{"compound": "trigonal V2HfSSe5", "space_group": "#156", "method": "r2SCAN+D3(BJ)+SOC", "electronic DOS in a window of about ±0.2 eV centered on the Fermi energy [states/eV per atom]": 0.437, "largest atomic spin magnetic moment [μ_B]": 1.417, "max. abs. orbital moment on a single atom [μ_B]": 0.028}
{"compound": "cubic Cu3Nb", "space_group": "#221", "system": "in the NbRu3 lattice", "method": "DFT (PBEsol)", "remark": "doubtful", "electronic DOS in a window of about ±0.2 eV centered on the Fermi energy [states/eV per atom]": 1.545, "largest atomic spin magnetic moment [μ_B]": 0.747}
{"compound": "AuHg4", "space_group": "I4/m", "method": "HSE06 hybrid DFT", "electronic DOS in a window of about ±0.2 eV centered on the Fermi energy [states/eV per atom]": 0.263}
{"compound": "monoclinic ZrSeTe", "space_group": "#12", "system": "+1.6% uniaxial strain parallel to [010]", "method": "vdW-DF-cx", "electronic DOS in a window of about ±0.2 eV centered on the Fermi energy [states/eV per atom]": 0.111}
{"compound": "tetragonal ZnMo", "space_group": "#139", "system": "-2% biaxial strain parallel to (100)", "method": "r2SCAN+rVV10", "electronic DOS in a window of about ±0.2 eV centered on the Fermi energy [states/eV per atom]": 0.338, "elastic strain energy [meV atom⁻¹]": 13.40, "avg. in-plane stress (+ = tension) [GPa]": -7.564}
{"compound": "L12 Cu3Pd", "system": "under uniaxial strain of +1.5% in the [110] direction, other dimensions fixed", "method": "DFT-LDA", "remark": "doubtful: the k-mesh, or the interpolation on it, may be too coarse", "electronic DOS in a window of about ±0.2 eV centered on the Fermi energy [states/eV per atom]": 0.391, "average vF [10⁵ m/s]": 6.747}
{"compound": "hexagonal Ni7Mo", "space_group": "#187", "system": "-0.5% biaxial strain parallel to (0001)", "method": "r2SCAN meta-GGA", "electronic DOS in a window of about ±0.2 eV centered on the Fermi energy [states/eV per atom]": 1.087, "elastic strain energy [meV atom⁻¹]": 0.803, "avg. in-plane stress (+ = tension) [GPa]": -2.344}
{"compound": "W2B", "space_group": "I4/mcm", "system": "-0.75% uniaxial strain along [001]", "method": "DFT-LDA", "electronic DOS in a window of about ±0.2 eV centered on the Fermi energy [states/eV per atom]": 0.596}
{"compound": "orthorhombic PbPtCoU2", "space_group": "#26", "method": "DFT-LDA", "electronic DOS in a window of about ±0.2 eV centered on the Fermi energy [states/eV per atom]": 2.307, "spin polarization around the Fermi energy [%]": 68.01, "largest atomic spin magnetic moment [μ_B]": 1.368}
{"compound": "tetragonal Ir2Mo5Nb", "space_group": "#115", "method": "DFT-LDA", "electronic DOS in a window of about ±0.2 eV centered on the Fermi energy [states/eV per atom]": 1.158}
{"compound": "tetragonal Al4Co3Ru", "space_group": "#123", "method": "DFT-LDA", "electronic DOS in a window of about ±0.2 eV centered on the Fermi energy [states/eV per atom]": 0.318}
{"compound": "rock-salt indium phosphide", "method": "WC", "electronic DOS in a window of about ±0.2 eV centered on the Fermi energy [states/eV per atom]": 0.548, "average vF [10⁵ m/s]": 7.390}
{"compound": "rhombohedral Co3RuNb2", "space_group": "#166", "method": "LDA (VWN)", "electronic DOS in a window of about ±0.2 eV centered on the Fermi energy [states/eV per atom]": 1.514}
{"compound": "hexagonal Zr3Hf3GeSi2", "space_group": "#189", "system": "+1% biaxial strain parallel to (11-20)", "method": "r2SCAN meta-GGA", "electronic DOS in a window of about ±0.2 eV centered on the Fermi energy [states/eV per atom]": 0.508, "elastic strain energy [meV atom⁻¹]": 3.085, "avg. in-plane stress (+ = tension) [GPa]": 2.366}
{"compound": "ZrNbSe2Te2", "space_group": "P-3m1", "method": "OFR2", "electronic DOS in a window of about ±0.2 eV centered on the Fermi energy [states/eV per atom]": 0.635}
{"compound": "MnP-type molybdenum monoarsenide", "system": "ε_biax = +2% in the (001) plane, all other strains zero", "method": "DFT (PBEsol)", "electronic DOS in a window of about ±0.2 eV centered on the Fermi energy [states/eV per atom]": 0.628, "elastic strain energy [meV atom⁻¹]": 15.06, "avg. in-plane stress (+ = tension) [GPa]": 7.084}